Computed values

ramsdellite-type titanium dioxide by r2SCAN meta-GGA -> shear modulus G 60 GPa, elastic modulus 147 GPa [lab value: TiO2 (rutile, P42/mnm): shear modulus 113.1 GPa; TiO2 (tetragonal): Young's modulus 283 GPa]
orthorhombic Cd9Te7Se2 (F222) by r²SCAN+rVV10 -> shear modulus G 14 GPa, elastic modulus 37 GPa
monoclinic Na4Nb2S11 (C2) by r2SCAN meta-GGA -> shear modulus G 4 GPa, elastic modulus 11 GPa
Zr2GaN (P63/mmc) by r2SCAN meta-GGA -> shear modulus G 99 GPa, elastic modulus 244 GPa
rhombohedral NaCaLa4Pt6As6 (R-3) by r2SCAN meta-GGA -> shear modulus G 38 GPa, elastic modulus 101 GPa
tetragonal K2AuTaO4 (P4/mmm) by r2SCAN meta-GGA -> shear modulus G 54 GPa, elastic modulus 142 GPa
tetragonal LaFe4Co5Si4 (I4/mcm) by r2SCAN meta-GGA -> shear modulus G 77 GPa, elastic modulus 198 GPa
tetragonal Na2La2Ti2GeO10 (I4/mmm) by r2SCAN meta-GGA -> shear modulus G 68 GPa, elastic modulus 176 GPa